Calculated properties

With HSE06-D3(BJ)//r²SCAN+rVV10, we obtain for the reaction As(CH3)3(g) → As(CH3)2* + CH3* (dissociative adsorption; As(CH3)2 goes to the As atom and CH3 to the Al atom) at two bonded surface atoms (bare Al and bare As) on AlAs(110) (clean surface) (lateral cell size 1.36 nm²) (remark: its k-points omit Γ, so the gap may be too wide) a calculated band gap of the thin slab before the reaction step (surface states included) of 2.20 eV, an E_HOMO − E_vac of the slab before the reaction step of -6.00 eV, a slab LUMO energy relative to vacuum before the reaction step of -3.81 eV, a calculated E_LUMO − E_HOMO of the thin slab in the TS configuration (surface states counted) of 1.03 eV and a calculated E_gap (thin slab, incl. surface states, products adsorbed) of 2.23 eV.
With HSE06-D3(BJ)//r²SCAN+rVV10, we obtain for the etch step (*O)SiF3 + H2O(g) → *OH + SiF3(OH)(g) (H2O breaking the last Si-O back bond; once the site has reacted with 2 HF) on α-cristobalite SiO₂(101) with a surface NH₂ density of 4.9 nm⁻² (1.63 nm² slab model) (remark: the surface is metastable, as it has a lower form) a calculated initial thin-slab band gap including surface states of 6.13 eV, an E_HOMO − E_vac of the slab before reaction of -6.96 eV, a lowest unoccupied level of the slab relative to the vacuum level before reaction of -0.83 eV, a calculated thin-slab energy gap at the reaction saddle point, taking surface states into account of 6.03 eV, a calculated band gap E_g of the thin slab after reaction (surface states included, any gas-phase product removed) of 6.07 eV and an E_HOMO of the reacted slab (E_vac = 0, any gas product removed) of -6.80 eV.
Calculations on the etch step (*C)3Si(OH) + H2O(g) → (*C)2Si(OH)2 + *CH (H2O breaking the Si-C back bond) on 4H-SiC(0001), with one H on each top Si atom (0.98 nm² cell) with HSE06-D3(BJ)//r²SCAN+rVV10 (remark: on the hexagonally stacked one of this polytype's two terraces) yield a calculated initial thin-slab band gap including surface states of 3.42 eV, an E_HOMO − E_vac of the slab before reaction of -6.41 eV, a lowest unoccupied level of the slab relative to the vacuum level before reaction of -2.99 eV, a calculated thin-slab energy gap at the reaction saddle point, taking surface states into account of 3.37 eV and a calculated electronic gap of the thin slab model with surface-bound products, counting surface states of 3.38 eV.
With r²SCAN+rVV10, we obtain for the etch step (*Ge)2(*GeH)Ge(OH) + HBr(g) → (*Ge)2GeBr(OH) + *GeH2 (HBr breaking the Ge-Ge dimer bond) on Ge(100)-(2×1), with one OH and one H on each dimer, and every OH on the same side of the row (at the Ge that starts bonded to O at 1.80, Ge at 2.44, Ge at 2.45 and Ge at 2.51 Å, whose 2.51 Å bond breaks, 1.28 nm² cell) (remark: its k-points omit Γ, so the gap may be too wide) a calculated initial thin-slab band gap including surface states of 1.40 eV, a calculated thin-slab energy gap at the reaction saddle point, taking surface states into account of 1.32 eV and a calculated electronic gap of the thin slab model with surface-bound products, counting surface states of 1.48 eV.
With HSE06-D3(BJ)//r²SCAN+rVV10, we obtain for the reaction N-SiH(NMe2)2* + N → N-SiH(NMe2)(NMeCH2)* + NH (hydrogen abstraction by a radical; following N-H* + SiH(NMe2)3 → N-SiH(NMe2)2* + HNMe2; the grafted Si is bonded to one NH of the surface) on β-Si₃N₄(0001) terminated with 6.0 NH₂ and 6.0 NH groups per nm² (lateral cell size 1.50 nm²) a calculated band gap of the thin slab before the reaction step (surface states included) of 4.16 eV, an E_HOMO − E_vac of the slab before the reaction step of -5.01 eV, a slab LUMO energy relative to vacuum before the reaction step of -0.84 eV, a calculated E_LUMO − E_HOMO of the thin slab in the TS configuration (surface states counted) of 2.50 eV, a calculated band gap of the thin slab after the reaction step (surface states included, any gas-phase product removed) of 2.71 eV and a vacuum-referenced highest occupied level of the reacted slab once any volatile product has desorbed of -3.69 eV.
Calculations on the etch step *GaBr + HBr(g) → *GaBr-Br + H (on 1 As), where Br is shared with Ga (HBr splitting its H-Br bond; once the site has reacted with 1 HBr) on bare (110) surface of In₀.₅Ga₀.₅As (1.46 nm² slab model) with HSE06-D3(BJ)//r²SCAN+rVV10 (remark: its k-points omit Γ, so the gap may be too wide; the alloy is an ordered stand-in; the molecule first splits at other atoms; the saddle covers only a later part of the step) yield a calculated thin-slab energy gap at the reaction saddle point, taking surface states into account of 2.00 eV.
Calculations on the reaction GaMe3 → GaMe2* + Me* (dissociative adsorption) on bare monoclinic HfO2(-111) (1.31 nm² cell) with HSE06-D3(BJ)//r²SCAN+rVV10 yield a calculated band gap of the thin slab before the reaction step (surface states included) of 5.62 eV, an E_HOMO − E_vac of the slab before the reaction step of -7.56 eV, a slab LUMO energy relative to vacuum before the reaction step of -1.94 eV and a calculated E_gap (thin slab, incl. surface states, products adsorbed) of 4.21 eV.
Calculations on the etch step Cl2(g) → Cl (on the site's neighbour Si and the site's own Sn) + Cl (on the site's own Sn), with the surface's Si-Sn (the named bond) parted (the first reaction of Cl2 near the Sn-Si back bond of (*Si)2SnCl2; once the site has reacted with 1 Cl2; Sn in place of the reacting Si atom) on chlorine-passivated Si(100)-2×1 surface with one chlorine atom on each dimer atom (1.18 nm² slab model) with HSE06-D3(BJ)//r²SCAN+rVV10 (remark: includes the strain of a crowded layer; its k-points omit Γ, so the gap may be too wide) yield a calculated initial thin-slab band gap including surface states of 1.77 eV, an E_HOMO − E_vac of the slab before reaction of -6.50 eV, a lowest unoccupied level of the slab relative to the vacuum level before reaction of -4.73 eV, a calculated thin-slab energy gap at the reaction saddle point, taking surface states into account of 1.30 eV and a calculated electronic gap of the thin slab model with surface-bound products, counting surface states of 2.07 eV.